Crystal	Symmetry	Case	Theory	Remark	Result
Si at the Σ5(001) twist GB in fcc Ir	-	1.35 solute atoms per nm²	DFT (PBEsol)	the same calculation in r2SCAN missed its lab check	segregation energy from its most stable site in bulk Ir (negative if bound) (most stable site) -0.77 eV
hexagonal Ti	P6_3/mmc	Au solute atom at an Ti lattice site near the I2 SF on (0001)	DFT (r2SCAN)	this method missed its lab check; this method probably overstates the magnetism	change in the fault energy per 1% of sites (estimated for a dilute random solution) -27.1 mJ/m²
hexagonal Ti3SiC2	P6_3/mmc	platinum at an interstitial site	optB86b-vdW on r2SCAN geometries	not checked against measurements	solution energy (against bulk Pt) 0.21 eV
SiH3N(CH3)2* → N(CH3)2* + SiH3* on O-precovered, Si-terminated Mo3Si(110) (16.3 O/nm²)	-	1.35 nm² cell	harmonic transition-state theory on r2SCAN+rVV10//rev-vdW-DF2	the same calculation in rev-vdW-DF2 missed its lab check on clean surfaces' barriers; the barrier may be too high, as the path starts above the reactants' lowest state; the surface itself rearranges; counts from the reactant's rearranged layer; the top may be too high, as its layer is in a higher form than the reactant's; the search may have missed a lower arrangement of the layer; may include a further rebuilding of the surface; any barrier to entering the layer is left out; may be too fast, as any rise to the separated fragments isn't counted	log10 of the reaction probability per collision from the gas (300 °C, if the layer doesn't block it) -7.3
gaseous CrCp(CO)2(NO)⁺	-	doublet, cation of: dicarbonyl(cyclopentadienyl)(nitrosyl)chromium	ωB97X-D3(BJ)	-	shortest Cr-C distance (center to ligand) 2.023 Å; longest Cr-C distance (center to ligand) 2.207 Å; Cr-N distance 1.713 Å; C-Cr-C angle 95 degrees; C-Cr-Cp angle 121 degrees; smallest C-Cr-N angle 94 degrees
near-interface oxygen vacancy in the a-Al2O3/ZnO(11-20) stack	-	5.5 Å into the ZnO from interface 1, at a site bonded to 4 Zn	DFT (r2SCAN)	one site in one model; the same calculation in HSE06 missed its lab check	transition level above valence band of ZnO (+2/0) 0.66 eV
monoclinic ZrO2	P21/c	W on Zr's site, charge +1, spin 1/2, about C1 symmetry, nucleus: O with 1 W at 2.04 Å and 3 Zr at 2.19 to 2.33 Å, 2.04 Å from the atom with the most spin	hybrid DFT (HSE06)	-	isotropic ¹⁷O hyperfine coupling a 1.10 MHz; axial ¹⁷O hyperfine coupling b (A∥ = a + 2b) -3.53 MHz; quadrupole coupling eQVzz/h of ¹⁷O -2.33 MHz; field-gradient asymmetry η 0.86; net spin on the atom (in its Voronoi cell) 0.024 electrons; net p spin on the atom (in its PAW sphere) 0.002 electrons
gas-phase silylation MnCp2 + SiH4 → Mn(SiH3)Cp + CpH	-	-	ωB97X-D3(BJ)	-	Mn-Si distance (new bond in the first product) 2.50 Å; Mn-Si Mayer bond order (new bond in the first product) 0.94; Hirshfeld charge on the Mn in the first product 0.34 e; H-C distance (new bond in the second product) 1.11 Å; H-C Mayer bond order (new bond in the second product) 0.92
cubic Ni3Si	Pm-3m	L12 structure, in tension along [100], other stresses relaxed	DFT (r2SCAN)	not checked against measurements; run without spin, though a magnetic state lies lower at the highest stress; approximate; only a few wavevectors were tested	true stress at the first instability (by a soft phonon) 11.6 GPa; engineering tensile strain at the first instability 4.8 %
4H-SiC	-	substitutional phosphorus impurity at the carbon site next to a substitutional titanium impurity at the silicon site, 4H polytype, charge 0, spin 1/2, on the quasi-cubic site of C and the quasi-cubic site of Si, about Cs symmetry, nucleus: C with 3 Si at 1.83 to 1.86 Å and 1 Ti at 1.97 Å, 1.97 Å from the atom with the most spin	r2SCAN on HSE06 geometries	not fully relaxed	net spin on the atom (in its Voronoi cell) -0.010 electrons
pristine GaAs(110)	-	etch step (*As)2(*AsH)GaBr → the surface without it + GaBr(g) (GaBr leaving; once the site has reacted with 1 HBr), 1.35 nm² cell	r2SCAN+rVV10	a structure isn't fully relaxed; it's only for a move to another site; the saddle may be that of another motion; so low a frequency is only rough	lower bound on the transition state's imaginary frequency 130 cm-1
α-Al2O3	R-3c	iron at an interstitial site, net spin 2 μB at charge +2 and 3 μB at charge +1, in a metastable form at charge +2	HISS	a lower electronic state was found; such values missed their lab check	emission width at 0 K (electron capture at charge +2) 0.88 eV; emission width at 0 K (hole capture at charge +1) 0.83 eV
NiAl	Pm-3m	Ru-O pair (Ru on Ni's site and O off-centre on a vacant Ni site), CsCl type structure, 108-site supercell	PBEsol on rescaled r2SCAN geometries	not checked against measurements; may include binding to the vacancy beside O	binding energy (of the most stable configuration found, positive if they attract) 0.114 eV
P21/c HfO2 co-doped with 6.25% Y and 6.25% Gd on the cation sublattice, charge-compensated by vacancies on 3.12% of O sites	-	stress-free, one quasi-random Hf28Y2Gd2O62 cell	DFT (PBEsol)	not checked against measurements	energy relative to the polar Pca21 phase -33.1 meV per formula unit
Si-I	-	substitutional selenium next to chlorine at an interstitial site, net spin 0 μB at charge +1 and 1 μB at charge 0	DD-r2SCAN	it has rearranged away from the named sites	mass-weighted displacement ΔQ between the charge states (+1/0) 0.47 amu^½ Å; largest displacement of an atom between the charge states (+1/0) 0.04 Å
(10-10)-oriented β-Si3N4 with 4.5 NH2 and 4.5 NH surface species per nm²	-	loss peak (mostly the symmetric N-H stretch of hydrogen-bonded NH2 bonded to Si) in the infrared difference spectrum (after less before, reacting groups only, field normal to the surface, 20 cm-1 line width) of the step N-H* + HfCl4 → N-HfCl3* + HCl, 1.3 nm² cell	r2SCAN+rVV10	not checked against measurements; the product may have lower forms	infrared intensity lost (per cell, as that of one line of the same height) 14 km/mol
bare MgO(100)	-	N atom (in a molecule with no bond to the surface; bonded to H and 2 Si) of intact adsorbed SiMe3(NHSiMe3), coverage 0.71 per nm²	r2SCAN ΔSCF on r2SCAN+rVV10 geometries	not checked against measurements	core-level N 1s binding-energy shift (relative to N bonded to H and 2 Si in gaseous SiMe3(NHSiMe3)) -0.41 eV; initial-state part of the N 1s shift (relative to N bonded to H and 2 Si in gaseous SiMe3(NHSiMe3)) 0.28 eV; final-state (screening) part of the N 1s shift (relative to N bonded to H and 2 Si in gaseous SiMe3(NHSiMe3)) -0.69 eV
a-In–Ga–Zn–O with cation ratio In:Ga:Zn = 3:1:1	-	O atom (bonded to 3 In and 1 Zn; 3.84 Å from the defect) at an O vacancy holding one H (charge +1; as H on metal; the missing O was bonded to 2 In and 2 Zn; nearest metals Zn at 1.9 Å, Zn at 1.9 Å, In at 2.1 Å, In at 2.5 Å and Zn at 3.7 Å)	LAK on r2SCAN geometries	such values missed their lab check; a learned potential made the glass	quadrupole coupling C_Q of ¹⁷O -1.37 MHz
a-In–Ga–Zn–O with cation ratio In:Ga:Zn = 2:3:1	-	O atom (bonded to 1 In, 1 Ga and 1 Zn; 3.23 Å from the defect) at an O vacancy holding one H (charge -1; as H on metal; the missing O was bonded to 1 In, 2 Ga and 1 Zn; nearest metals Ga at 1.6 Å, Ga at 1.8 Å, Zn at 2.5 Å, In at 2.8 Å and Ga at 3.3 Å)	LAK on r2SCAN geometries	such values missed their lab check; a learned potential made the glass; metals trap two of the electrons, and in HSE06 such forms are almost never as stable as charge +1	quadrupole coupling C_Q of ¹⁷O 4.91 MHz
HfZrO4	Pc	substitutional strontium impurity at the hafnium site next to hydrogen at an interstitial site, polar orthorhombic phase, Hf and Zr in alternate (001) planes, charge 0, spin 1/2, about C1 symmetry, nucleus: Sr with 8 O at 2.30 to 3.03 Å and 1 H at 2.81 Å, part of the defect, 2.32 Å from the atom with the most spin	hybrid DFT (HSE06)	this charge is never the stable one	quadrupole coupling eQVzz/h of ⁸⁷Sr -48.3 MHz; field-gradient asymmetry η 0.81; net spin on the atom (in its Voronoi cell) 0.022 electrons; net s spin on the atom (in its PAW sphere) 0.008 electrons; net p spin on the atom (in its PAW sphere) 0.013 electrons; net d spin on the atom (in its PAW sphere) 0.014 electrons
reactant complex of the gas-phase oxidative addition RhCp + PH3 → RhH(PH2)Cp	-	triplet	ωB97X-D3(BJ)	-	entropy at 298 K and 1 bar relative to the separated reactants -133.4 J/(mol K); total Hirshfeld charge on the first reactant's atoms -0.08 e; net spin population on the first reactant's atoms 1.89
gas-phase ligand exchange Ru(acac)2(CO)2 + AlCl3 → Ru(acac)Cl(CO)2 + Al(acac)Cl2	-	acac: acetylacetonate	transition-state theory with Eckart tunneling on r2SCAN-D4//ωB97X-D3(BJ) (ωB97X-V for some structures)	not checked against measurements; in ωB97M-V at 300 °C it's limited by collisions, so only an upper bound; overstated, as the saddle lies below the reactants	log10 of the rate constant in cm³ molecule⁻¹ s⁻¹ (100 °C, high-pressure limit) -9.6; log10 of the rate constant in cm³ molecule⁻¹ s⁻¹ (200 °C, high-pressure limit) -9.6; log10 of the rate constant in cm³ molecule⁻¹ s⁻¹ (300 °C, high-pressure limit) -9.6; log10 of the rate constant in cm³ molecule⁻¹ s⁻¹ (400 °C, high-pressure limit) -9.7
diffusion of the interstitial B along the Σ5 (310)[001] symmetric tilt grain boundary in fluorite NiSi2	-	-	DFT (r2SCAN)	not checked against measurements	migration barrier (along [001]) 1.90 eV
amorphous oxide of In and Ga in the atomic ratio 3:1	-	O atom (of a hydroxyl; neighbours In at 2.24 Å (which has 6 O), In at 2.28 Å (5 O), In at 2.33 Å (6 O); H at 1.004 Å; 1.0 Å from the defect) at interstitial H (charge +1; as a hydroxyl; nearest metals In at 2.6 Å, In at 2.6 Å, In at 2.6 Å, In at 2.8 Å and In at 3.2 Å)	LAK ΔSCF on r2SCAN geometries	a learned potential made the glass; includes a lasting rearrangement of the glass; without the cell's charged background, about 0.2 eV higher per unit of positive charge	core-level O 1s binding-energy shift (relative to its element's mean in the defect-free film) 1.07 eV